Computed values

compound & space group & case & functional & result & experiment \\
\hline
orthorhombic Ag2Te3 & No. 43 & - & HSE06 & computed band gap 0.29 eV & - \\
rhombohedral BeGa2O4 & No. 148 & - & r²SCAN & density 4.54 g/cm³; energy above competing phases 14 meV/atom; cohesive energy 5.30 eV/atom & - \\
LaInO3 & R3c & - & a calculation of effective masses (r2SCAN on HSE06's structure, without spin-orbit coupling) & hole mass in the lightest direction 3.06 mₑ; hole mass in the heaviest direction 3.44 mₑ; holes' distance to the next band at their edge 0.07 eV; electrons' least distance to the next band, among the states near their edge 1.36 eV; holes' least distance to the next band, among the states near their edge 0.00 eV & - \\
tetragonal zinc cyanamide & No. 122 & - & r2SCAN+rVV10 & density 3.42 g/cm³; energy above competing phases -121 meV/atom; cohesive energy 4.91 eV/atom & - \\
rhombohedral Sc2CuZn3 & No. 166 & - & PBEsol with the coupling to phonons & Sommerfeld coefficient γ 12.98 mJ/(mol K²) & - \\
cubic Li2PdGe & No. 216 & - & r²SCAN & phonon-limited resistivity at 300 K 10.5 μΩ cm & - \\
orthorhombic Mg2Au & No. 62 & - & r2SCAN, from the optical spectrum & plasma energy of the free electrons 7.02 eV & - \\
tetragonal titanium oxydifluoride & No. 108 & - & r²SCAN & density 3.04 g/cm³; cohesive energy 5.80 eV/atom & TiOF2 (cubic, Pm-3m): density = 3.09 g/cm³ (X-ray diffraction) \\
hexagonal TlTaS2 & No. 187 & - & r²SCAN & least plasma energy over polarisations 3.06 eV; share of sunlight that a flat surface absorbs 56 %; plasmonic quality −ε1/ε2 at 633 nm 0.00; reflectance at 633 nm 36 %; transmittance of daylight through a film 10 nm thick 57 % & - \\
orthorhombic AgHgAlSe3 & No. 20 & - & r2SCAN+D4, averaged at 300 K & mean hole mass 2.01 mₑ & - \\
orthorhombic Ni3MnO4 & No. 65 & double counting: following, kelvin: 600 & PBEsol+DMFT at 600 K & magnetic ions' share of the states at the poorer edge of the gap by DMFT, taken as 0 if there is no gap or a wide band sets it 0.0 % & - \\
tetragonal ThTiBr8 & No. 82 & - & an independent-particle absorption spectrum (r2SCAN+rVV10, shifted to HSE06's gap) & birefringence at 589 nm 0.071; refractive index at 589 nm 2.21; computed height of the onset of absorption above the band gap 0.05 eV & - \\
cubic Ba3PI3 & No. 221 & - & HSE06 & computed least direct gap 1.38 eV & - \\
cubic TmHg2Zn & No. 225 & - & PBEsol & density 13.10 g/cm³; states at Fermi level 0.28 per eV per atom & - \\
monoclinic In2Te2BrCl & No. 6 & - & r2SCAN+rVV10 & volume 34.0 Å³/atom & - \\
Sc(SCN)S & P21/m & - & r2SCAN+rVV10 & lowest optical vibration -15 cm⁻¹; highest vibration at Γ, with the longitudinal shift 2021 cm⁻¹ & - \\